{"compound": "Mo(321) with adsorbed Al(CH3)2F", "method": "r2SCAN+rVV10//rev-vdW-DF2", "remark": "the same calculation in rev-vdW-DF2 missed its lab check on binding energies", "harmonic free energy of adsorption at 10 Pa (200 °C) [eV]": -1.42, "harmonic free energy of adsorption at 10 Pa (300 °C) [eV]": -1.13, "harmonic free energy of adsorption at 10 Pa (400 °C) [eV]": -0.84}